LaAu (Cmcm, #63), +1% biaxial strain in the (001) plane / DFT-r2SCAN (remark: without LO-TO splitting) / ω_max(Γ) 119 cm^-1
Sb4GaAlAs6 (P3m1) / DFT-r2SCAN (remark: doubtful: it relaxed to a cell whose proportions differ from the given one's by over 8%) / calculated band gap Eg 0.0 eV
Fe7CoMnNi5 (P4mm, #99) / PET-OMat-S (machine-learned potential) / formation energy 0.0 eV/atom
ordered MoS1.5Se0.5 (P-3m1, #164) / MACE-MPA-0+D3(BJ) (machine-learned potential) / cell volume per atom 18 Å3/atom
ordered Hf0.75Zr0.25O2 (Amm2, #38), +3% uniaxial strain along [001] / DFT-PBEsol / lowest q = 0 optical phonon frequency ν_opt (minus sign if imaginary) 64.68 cm^-1 / ⟨ε∞⟩ 5.186 / long-wavelength index of refraction (isotropic average) 2.277
Ni4MnGe3 (I4/mmm, #139), on the lattice of Ni4MnCu3 / DFT-PBEsol / magnetic moment 0.4 μ_B/atom
FeCoPdRu (Pmmm, #47), on the lattice of FeCoPdNi / DFT-PBEsol / magnetic moment 0.9 μ_B/atom
ordered In0.5Al0.5As0.25Sb0.75 (Pmm2, #25), -0.8% biaxial strain in the (100) plane / DFT-PBEsol (remark: without LO-TO splitting) / ω_max(Γ) 325 cm^-1